Calculated properties

When Sb3 cluster on Rh(111) (minimum-energy configuration found, non-reacted with the surface) is calculated with GGA-PBEsol (remark: the same calculation in r2SCAN+rVV10 missed its lab check), the binding energy per atom against isolated adatoms (positive if bound) is -0.01 eV, the energy to detach one atom as an isolated adatom is -0.04 eV and the binding energy per atom against free atoms (positive if bound) is 5.00 eV.
We ran r²SCAN on (100) cleavage through a layer of substitutional Cu on Mo sites in molybdenum [Im-3m] (1 Cu per 4 primitive in-plane unit cells (planar density 2.52 × 10¹⁴ cm⁻²), electrically neutral cell, cleaved between layers initially 1.58 Å apart, Cu on the relaxed fracture surface) (remark: r2SCAN probably overstates the clean faces' magnetism) and found that its Bader charge of Cu is -0.39 e, its shortest Cu-Mo distance is 2.617 Å and its height of Cu above the outermost host atom is -0.01 Å.
When the gas-phase oxidative addition RhCp(CO) + SiHCl3 → RhH(SiCl3)Cp(CO) is calculated with PW6B95-D3(BJ)//ωB97X-D3(BJ) (remark: the same calculation in ωB97M-V missed its lab check on transition metals' reaction enthalpies), the reaction enthalpy at 298 K is -223.4 kJ/mol.
When *Ti(CH3)Cl3 + *AlI2 → *Ti(CH3)Cl2 + *AlClI2 on Al-terminated Al3Ti(110) is calculated with rev-vdW-DF2, the Ti-Cl distance in the transition state (breaking bond) is 3.38 Å, the Cl-Al distance in the transition state (forming bond) is 2.32 Å, the magnitude of the transition state's imaginary frequency (rigid slab) is 17 cm-1, the net Bader charge on the adsorbate in the transition state is -2.17 e and the zero-point correction to the forward barrier is -0.02 eV.
We ran HSE on N at a substitutional site in t-tellurium (remark: an unsure finite-size correction; spin-orbit coupling matters here, and is left out; may be too deep; this method missed its lab check) and found that its transition level below conduction band (0/-1) is 0.50 eV.
When an N atom (bonded to H, C and N) of gaseous 1,2,4-triazole (molecule in isolation) is calculated with CCSD(T) with a fixed core hole on r2SCAN+rVV10 geometries, the core-level N 1s binding-energy shift (relative to N bonded to 3 H in gaseous NH3) is 2.13 eV.
When an O atom (of a hydroxyl; neighbours Ga at 1.88 Å (which has 4 O), Ga at 1.91 Å (5 O); H at 0.997 Å; 1.0 Å from the defect) at interstitial H (charge +1; as a hydroxyl; nearest metals Ga at 2.5 Å, Ga at 2.6 Å, Ga at 2.6 Å, Ga at 2.7 Å and Ga at 3.3 Å) in amorphous Ga-Zn-O with Ga:Zn = 5:1 is calculated with r2SCAN with half a core hole (remark: such values missed their lab check; a learned potential made the glass; includes a lasting rearrangement of the glass), the shift of the onset of the O K-edge absorption (relative to the same atom without the defect) is 0.90 eV and the shift of the centroid of the O K-edge absorption (relative to the same atom without the defect) is 1.36 eV.
We ran HSE on the F–vacancy complex (F_{O}–V_{O}) in hafnia [Pca21] (charge 0, spin 1/2, on the O site with 3 Hf at a mean 2.10 Å and the O site with 4 Hf at a mean 2.18 Å, about C1 symmetry, nucleus: Hf with 7 O at 2.03 to 2.26 Å, 5.9 Å from the atom with the most spin) (remark: hardly checked against measurements for such a metal; the electron may be partly the host's own; the orbital term is left out, and may be large; the isotropic part lacks core polarization) and found that its isotropic ¹⁷⁷Hf hyperfine coupling a is 9.14 MHz and its axial ¹⁷⁷Hf hyperfine coupling b (A∥ = a + 2b) is 0.41 MHz.